Simulation summary

## isolated S⁰–Sc⁰ atom pair, lowest electronic state found, relative to the separate atoms
scalar-relativistic r2SCAN results
remark: not checked against measurements
interaction energy (0.15 Å apart): 11585.3 eV
interaction energy (0.2 Å apart): 6646.1 eV
interaction energy (0.25 Å apart): 4243.1 eV
interaction energy (0.3 Å apart): 2886.8 eV
interaction energy (0.35 Å apart): 1976.1 eV
interaction energy (0.4 Å apart): 1395.0 eV

## isolated Cu⁰–Rb⁰ atom pair, lowest electronic state found, relative to the separate atoms
scalar-relativistic LDA results
remark: not checked against measurements
interaction energy (0.25 Å apart): 10862.3 eV
interaction energy (0.3 Å apart): 7093.3 eV
interaction energy (0.35 Å apart): 4702.7 eV
interaction energy (0.4 Å apart): 3268.1 eV
interaction energy (0.45 Å apart): 2345.0 eV
interaction energy (0.5 Å apart): 1706.7 eV